Computed values

ordered Mg0.75Cd0.25Se in Pmn21, orthorhombic by r2SCAN → K0 50 GPa
C15 RbBi2 by r2SCAN+rVV10 → K0 34 GPa
CuInGeSe4 in I-4 by r2SCAN+rVV10 → K0 40 GPa
ZnInGaSe4 in I-4, tetragonal by r2SCAN+rVV10 → K0 44 GPa
NbVO5 in Pnma by r2SCAN → K0 115 GPa
Ti3SiN2 in P63/mmc, hexagonal by PBEsol → K0 222 GPa
LiCu in Fd-3m, cubic by r2SCAN → K0 61 GPa
CoSb(PO4)2 in P-1, triclinic by r2SCAN+U+rVV10 → K0 63 GPa
Y3RuO7 in C2221 by r2SCAN → K0 147 GPa
ZnGaAlO4 in Imma, orthorhombic by r2SCAN → K0 204 GPa
Mg2MnF6 in P42/mnm by r2SCAN+U+rVV10 → K0 105 GPa
ZrNi4P2 in P42/mnm, tetragonal by r2SCAN → K0 212 GPa
La5SbTe4 in R-3m by r2SCAN+rVV10 → K0 60 GPa
Lu2ZrO5 in C2/m, monoclinic by r2SCAN → K0 157 GPa
La(CN2)F in Cmcm, orthorhombic by r2SCAN → K0 105 GPa
CuHgSI in Pna21, orthorhombic by r2SCAN → K0 36 GPa
Ba2ThO4 in Pbam by r2SCAN → K0 93 GPa
Sr2PdAl2 in C2/c by r2SCAN → K0 42 GPa
Be5Te3Se2 in I-4m2 by r2SCAN+rVV10 → K0 68 GPa
Rh3Si5 in P21/c by r2SCAN → K0 175 GPa
SmPd2Ge in Pnma by r2SCAN → K0 122 GPa
KNb6Se8 in P-3, trigonal by r2SCAN+rVV10 → K0 89 GPa
TlCu2O2 in Imma, orthorhombic by r2SCAN → K0 62 GPa
MgAs2 in I4122, tetragonal by r2SCAN+rVV10 → K0 44 GPa